Calculated properties

As vacancy near the heterointerface of In0.5Ga0.5As grown pseudomorphically on InP(001), 9.6 Å into the In0.5Ga0.5As from interface 2, at a site bonded to 2 Ga + 2 In, Fermi level at the VBM of In0.5Ga0.5As, against grey As by r2SCAN (remark: one site in one model; not checked against measurements) -> defect formation energy in charge state +3 3.28 eV, defect formation energy in charge state +1 2.28 eV, defect formation energy in charge state 0 2.79 eV, defect formation energy in charge state -2 4.10 eV
amorphous gallium-zinc oxide (1:5 Ga:Zn), Zn atom (bonded to 4 O at 1.96 to 2.01 Å), no defects, quench #6 by LAK on r2SCAN geometries (remark: such values missed their lab check; a learned potential made the glass; the sign means little, as η is near 1) -> ⁶⁷Zn quadrupole coupling constant (C_Q) -11.5 MHz
dicobalt hexacarbonyl tert-butylacetylene adsorbed on bare In0.5Ga0.5As(110), coverage 0.51 per nm², intact by rev-vdW-DF2//r2SCAN+rVV10 (remark: the same calculation in r2SCAN+rVV10 missed its lab check; the alloy is an ordered stand-in) -> adsorption energy (negative if bound) -0.61 eV
one N atom on free-standing monolayer h-BN with a four-atom hole (one N and its three neighbours) whose 6 rim atoms each carry one H by RPBE-D3(0) on r2SCAN+rVV10 geometries (remark: barely checked against measurements; a lower state that displaces an atom of the sheet isn't counted) -> adsorption energy at the most favorable site (isolated-atom reference, positive if exothermic) 1.85 eV, energy relative to ½ N2, at its deepest site 3.18 eV, deepest-site energy with respect to the adsorbed atom on the undefected layer -1.44 eV
NH2NH* → NH2N* + H* on Pt(111) by r2SCAN+rVV10//rev-vdW-DF2 (remark: the same calculation in rev-vdW-DF2 missed its lab check) -> Ea from the adsorbed reactant 1.36 eV
Co substitutionals on Ti sites at the (113) TB in C54 TiSi2, 2.79 solute atoms per nm², with a the shortest axis and c the longest by r2SCAN + Landauer transport (remark: this method missed its lab check on pure metals' clean boundaries; the solute changed the boundary's structure; may not be converged) -> RA_doped − RA_clean 0.24 fΩ m², specific resistance (resistance × area) 1.91 fΩ m², mean electron reflectivity 53.4 %, Landauer conductance per unit cross-sectional area 0.2798 ×10¹⁵ S/m²
layered hexagonal (held flat) GaN with Zn on 8.33% of the cation sites and Ti on 8.33% of the cation sites, clamped to the wurtzite phase's (0001) plane at 0% biaxial strain, one quasi-random Ga40Zn4Ti4N48 cell by LDA (remark: not checked against measurements) -> unit-cell edge length a 3.169 Å, lattice parameter c 4.915 Å
gas-phase reaction between Nb(CH3)3Cl2 and atomic Cl yielding Nb(CH2)(CH3)2Cl2 and HCl by abstraction by CCSD(T)//ωB97X-D3(BJ) (remark: the same calculation in ωB97M-V missed its lab check on transition metals' reaction enthalpies; a species has a lower, rearranged form) -> 298 K reaction enthalpy -21.3 kJ mol⁻¹
polar Pca2₁ phase of Hf0.5Zr0.5O2 with 3.12 cat.% Sr and compensating vacancies on 1.56% of O sites, +1% biaxially strained (001) film, disorder represented by a single Zr16Hf15SrO63 SQS, concerted polarization flip along the tetragonal pathway by r2SCAN (remark: the same calculation in r2SCAN+rVV10 missed its lab check; real films switch at far lower fields) -> forward intrinsic coercive field (maximum-slope estimate from the switching path) 11.0 MV/cm, backward-switching intrinsic Ec, from the steepest gradient of the energy–polarization path 7.4 MV/cm
a single Pd adatom on Ta(100) by transition-state theory on RPBE with r2SCAN+rVV10's prefactor (remark: the same calculation in r2SCAN+rVV10 missed its lab check on barriers) -> surface-diffusion hop rate per path, lowest-barrier direction, 25 °C 3.7e-05 s⁻¹, surface-diffusion hop rate per path, lowest-barrier direction, 100 °C 0.089 s⁻¹, surface-diffusion hop rate per path, lowest-barrier direction, 250 °C 640 s⁻¹, surface-diffusion hop rate per path, lowest-barrier direction, 400 °C 87000 s⁻¹
corundum (aluminium oxide), Zn_Al–V_O complex, charge +2, spin 1/2, about C1 symmetry, nucleus: O with 3 Al at 1.85 to 1.99 Å and 1 Zn at 1.90 Å, 3.87 Å from the atom with the most spin, mean of 2 alike by HSE06 -> isotropic ¹⁷O hyperfine constant A_iso -24.8 MHz, anisotropic part b of the ¹⁷O hyperfine interaction (A∥ = a_iso + 2b) -32.0 MHz, ¹⁷O CQ -5.50 MHz, η_EFG 0.54, site spin magnetisation (Voronoi-cell integration) 0.187 electrons, s-orbital spin population in the atom's PAW sphere 0.005 electrons
rutile (titania), Pd_Ti, charge -2, spin 1, about D2h symmetry, nucleus: Ti with 6 O at 1.86 to 2.00 Å, 3.57 Å from the atom with the most spin, mean of 4 alike by PBEsol on HSE06 geometries (remark: hardly checked against measurements for such a metal; much of the isotropic part may be the PAW potential's error; the orbital term is left out, and may be large) -> isotropic HFCC of titanium-47 1.20 MHz
cadmium(II) selenide (CdSe) (F-43m), [100] tensile deformation with full transverse and shear relaxation by RPBE -> tensile Cauchy stress σ at a strain of 1% 0.25 GPa, tensile Cauchy stress σ at a strain of 2.5% 0.65 GPa, tensile Cauchy stress σ at a strain of 5% 1.39 GPa, tensile Cauchy stress σ at a strain of 7.5% 2.20 GPa, tensile Cauchy stress σ at a strain of 10% 3.07 GPa, tensile Cauchy stress σ at a strain of 12.5% 4.01 GPa
GaAs (F-43m) with Ca on 6.25% of the Ga sites (1.4×10²¹ cm⁻³), periodic array of neutral dopants, at the undoped r2SCAN lattice, no spin-orbit coupling by TASK on r2SCAN geometries (remark: not checked against measurements) -> hole Fermi energy Ev − EF of the undoped host at equal hole density in the rigid-band approximation 0.364 eV, density of states at EF with the host bands unperturbed and EF shifted to give the same hole concentration 6.1e+21 per eV per cm³
reaction Pt(CH3)3(Cp)* → Pt(CH3)3* + (Cp)* on Si-terminated PtSi(011) (axes b < a < c) precovered with 15.8 Si per nm², 1.58 nm² surface supercell by harmonic transition-state theory on r2SCAN+rVV10//rev-vdW-DF2 (remark: the same calculation in rev-vdW-DF2 missed its lab check on clean surfaces' barriers; the search may have missed a lower arrangement of the layer; DFT didn't follow the whole path; may be too fast, as any rise to the separated fragments isn't counted) -> log10 of the forward rate constant in s⁻¹ at 200 °C 6.7, log10 of the forward rate constant in s⁻¹ at 300 °C 7.6, log10 of the forward rate constant in s⁻¹ at 400 °C 8.2, log10 of the reaction probability per gas-surface collision at 300 °C -4.9
B substituting for Si at the Σ5 (310)[001] symmetric tilt grain boundary in diamond-cubic Si, substituting on the most compressed Si site, charge 0, one solute atom per 0.94 nm² by r2SCAN (remark: not checked against measurements; a carrier is delocalized, so it depends on the cell's size) -> energy change on moving the solute from a substitutional site in bulk Si to the segregation site -0.12 eV
aqueous Hf(OH)3-OHf(OH)3 + F⁻ reaction (Hf–O cleavage, HfO2 cluster model), 4 additional explicit waters, etchant concentration 1 mol/L, via initial coordination of the entering group to the metal by r2SCAN-D4/SMD//B3LYP-D4 (remark: this method missed its lab check; includes the metal's uptake of water; the metal may hold too few waters; forms with a further bridge, which can be much lower, were left out) -> relative Gibbs energy of the pre-reactive complex (25 °C, separated reactants as zero) -98.8 kJ mol⁻¹, G(TS1) − G(separated reactants) for Hf–F formation at 25 °C -71.0 kJ mol⁻¹, ΔG of the intermediate vs. separated reactants (bond intact, new ligand other than H2O on the metal, 25 °C) -137.5 kJ mol⁻¹, free energy of the second transition state (Hf–O bond breaking) relative to the isolated reactants at 25 °C -86.1 kJ mol⁻¹, G(product complex) − G(separated reactants) at 25 °C -121.5 kJ mol⁻¹
initially clean Nb(110) after adsorption of 1.1 I atoms per nm², reaction 1/2 I2(g) → I(surface), surface unit cell of 0.92 nm² by RPBE//r2SCAN+rVV10 (remark: r2SCAN+rVV10 missed its lab check) -> average reaction energy from zero to this coverage -2.44 eV
amorphous In-Ga oxide (In:Ga = 2:1), In atom (bonded to 5 O; 3.62 Å from the defect) at an O vacancy (charge +2; the missing O was bonded to 2 In and 2 Ga; nearest metals Ga at 2.3 Å, Ga at 2.3 Å, In at 2.4 Å, In at 2.4 Å and In at 3.6 Å) by LAK on r2SCAN geometries (remark: such values missed their lab check, which had only other elements; a learned potential made the glass) -> QCC C_Q for In-115 131 MHz
Ge(111) surface covered with adsorbed hydrogen, neutral Te atom on Ge's site, surface cell area 1.25 nm² by HSE06-D3(BJ)//r2SCAN+rVV10 (remark: r2SCAN+rVV10 missed its lab check; its electronic state is in doubt) -> E_seg(8→4) (negative = favourable) 0.04 eV
zinc-blende gallium(III) arsenide, Ir_Ga, q = +1, 1 unpaired spin, without phonon-carrier scattering by HSE06 (partly with r2SCAN force constants) + T-matrix and Boltzmann transport (remark: the same calculation in r2SCAN missed its lab check on dopants that give free carriers; the defect's scattering is probably a little low; leaves out scattering by the defect's spin or reorientation; rough, as its electronic state depends on the k-points) -> defect density required to reduce the lattice thermal conductivity by 10% at 300 K 1.3e+18 cm^-3, defect density required to reduce the lattice thermal conductivity by 50% at 300 K 3.5e+19 cm^-3
(101) surface of α-cristobalite (SiO2) with 4.9 F nm⁻², one impact of a neutral 50 eV Ar atom, 0° incidence (along the normal), aimed 0.1 Å from the top Si atom, passing an F 1.3 Å above the top at 0.72 Å and an Si 0.1 Å below the top at 0.10 Å, slab temperature 0 K, depths from the uppermost host atom, positive into the slab by r2SCAN molecular dynamics (remark: one trajectory, not a mean) -> E_kin,proj(t = 0.8 fs) 50.01 eV, E_kin,proj(t = 5 fs) 49.84 eV, E_kin,proj(t = 9.2 fs) 48.11 eV, E_kin,proj(t = 13.5 fs) 38.09 eV, E_kin,proj(t = 16.1 fs) 28.02 eV, E_kin,proj(t = 19.2 fs) 21.53 eV
SiO2 on Si(001) under 1.5% biaxial tension, O atom (bonded to 2 Si at 1.62 to 1.69 Å with an angle of 154°; 2.2 Å from the defect's centre; 1.9 Å into the Si from the interface) at a Si vacancy (charge -1; spin moment 1 μB; 2.1 Å into the Si from the interface) in a stack by HSE06 (remark: one small model of the interface; atoms move off their sites) -> net charge on O from ground-state IAO population analysis -0.90 e
Pb adatom on a free-standing 1T-SnS2 monolayer with a nearest-neighbour S divacancy across the layer, one vacancy in the top and one in the bottom face, where the adatom comes to rest by r2SCAN+rVV10 (remark: this method missed its lab check) -> vertical distance from the sheet midplane 2.49 Å